Calculated properties

Stillinger-Weber (force field) gives trigonal Cd5HgSe4Te2 in No. 156 (+4.5% uniaxial strain parallel to [11-20]) a lowest zone-centre optic mode frequency (negative when imaginary) of 26.48 cm⁻¹. DFT (r2SCAN) gives hexagonal Rb2Cu2SeTe in No. 187 a lowest zone-centre optic mode frequency (negative when imaginary) of 29.62 cm⁻¹. DFT (PBEsol) predicts that rhombohedral Pb3Ge11 in No. 160 (remark: metallic, and in good metals electrons carry most of the heat; the lattice part leaves out scattering by electrons, so may be too high) has a lowest zone-centre optic mode frequency (negative when imaginary) of 21.61 cm⁻¹, a κl,avg (300 K) of 5.398 W/mK, a lattice thermal conductivity perpendicular to the c axis at 300 K of 6.745 W/mK and an orientation-averaged phonon thermal conductivity at 300 K for isotopically pure material of 5.670 W/mK. DFT (r2SCAN) gives ScInN2 in R3m (-1% biaxial strain in the (0001) plane) a lowest zone-centre optic mode frequency (negative when imaginary) of 104.3 cm⁻¹, a κl,avg (300 K) of 67.55 W/mK, a lattice thermal conductivity perpendicular to the c axis at 300 K of 80.33 W/mK, a κL,c(300 K) of 41.99 W/mK and an orientation-averaged phonon thermal conductivity at 300 K for isotopically pure material of 67.91 W/mK. DFT (PBEsol) gives rhombohedral potassium azide in No. 166 (applied [1-100]–[11-20] shear of +6.75%) a lowest zone-centre optic mode frequency (negative when imaginary) of 124.5 cm⁻¹, a mean clamped-ion dielectric constant of 2.229 and a zero-frequency electronic refractive index (directional average) of 1.493. Measurements on unstrained KN3 (I4/mcm) find an electronic permittivity of 2.3. DFT (PBEsol) gives monoclinic CuSn2GaO4 in No. 12 (+3% uniaxial strain parallel to [001]) a lowest zone-centre optic mode frequency (negative when imaginary) of 77.97 cm⁻¹. MACE-MPA-0 (machine-learned potential) gives monoclinic Mg2Hf2AsP3 in No. 6 (at a pressure of 1.5 GPa) a lowest zone-centre optic mode frequency (negative when imaginary) of 60.32 cm⁻¹. DFT (PBEsol) gives tetragonal InAl2BN4 in No. 111 (+2.4% uniaxial strain parallel to [001]) a lowest zone-centre optic mode frequency (negative when imaginary) of 203.7 cm⁻¹, a κl,avg (300 K) of 44.70 W/mK, a lattice thermal conductivity perpendicular to the c axis at 300 K of 46.98 W/mK, a κL,c(300 K) of 40.14 W/mK and an orientation-averaged phonon thermal conductivity at 300 K for isotopically pure material of 45.07 W/mK. DFT (r2SCAN) gives orthorhombic ordered Sn0.5Ge2.5C in No. 35 (at a pressure of 2 GPa) a lowest zone-centre optic mode frequency (negative when imaginary) of 85.13 cm⁻¹. hybrid DFT (HSE06) gives hexagonal Ba3La in No. 187 (using the Ba3Sr cell parameters) a lowest zone-centre optic mode frequency (negative when imaginary) of 17.94 cm⁻¹. hybrid DFT (HSE06) predicts that TiRu4Al3 in I4/mmm has a lowest zone-centre optic mode frequency (negative when imaginary) of 156.0 cm⁻¹. DFT (PBEsol) predicts that tetragonal MgLiCuSnS4 in No. 82 ((001)-plane biaxial strain: +3%) has a lowest zone-centre optic mode frequency (negative when imaginary) of 81.41 cm⁻¹. GFN1-xTB (tight binding) gives tetragonal PbSi6C in No. 111 a lowest zone-centre optic mode frequency (negative when imaginary) of -32.76 cm⁻¹. PET-OMat-S (machine-learned potential) predicts that tetragonal ordered AlSb0.5As0.5 in No. 123 (+2.4% uniaxial strain parallel to [110]) has a lowest zone-centre optic mode frequency (negative when imaginary) of -100.2 cm⁻¹. AM05 gives tetragonal BaSr2CaPd in No. 123 a lowest zone-centre optic mode frequency (negative when imaginary) of 37.09 cm⁻¹. CHGNet 0.3.0 (machine-learned potential) predicts that Cr2Mn in Cmcm (-0.8% biaxial strain in the (010) plane) has a lowest zone-centre optic mode frequency (negative when imaginary) of 35.02 cm⁻¹. MACE-MPA-0 (machine-learned potential) gives C11b Cr2Al ((110)-plane biaxial strain: +1.6%) a lowest zone-centre optic mode frequency (negative when imaginary) of 165.5 cm⁻¹. PET-OMAD-S (machine-learned potential) predicts that monoclinic Be2SnGeSb2As2 in No. 5 has a lowest zone-centre optic mode frequency (negative when imaginary) of 69.01 cm⁻¹. MACE-MPA-0 (machine-learned potential) gives orthorhombic CuSn2 in No. 58 (using the AuSn2 cell parameters) (remark: doubtful: it relaxed to a cell whose proportions differ from the given one's by over 8%) a lowest zone-centre optic mode frequency (negative when imaginary) of 29.82 cm⁻¹. hybrid DFT (HSE06) gives tetragonal La6Pb3O2 in No. 139 a lowest zone-centre optic mode frequency (negative when imaginary) of 37.83 cm⁻¹. SevenNet-0 (machine-learned potential) predicts that rhombohedral Ba2Rh2Al in No. 166 has a lowest zone-centre optic mode frequency (negative when imaginary) of 36.81 cm⁻¹. DFT (PBEsol) gives rhombohedral Mg3HgSe2Te2 in No. 160 a lowest zone-centre optic mode frequency (negative when imaginary) of 21.03 cm⁻¹. hybrid DFT (HSE06) gives orthorhombic Ti6Mn3TlSn2 in No. 65 a lowest zone-centre optic mode frequency (negative when imaginary) of 77.73 cm⁻¹. DFT (PBEsol) predicts that hexagonal TiPtGe in No. 189 has a lowest zone-centre optic mode frequency (negative when imaginary) of 45.34 cm⁻¹.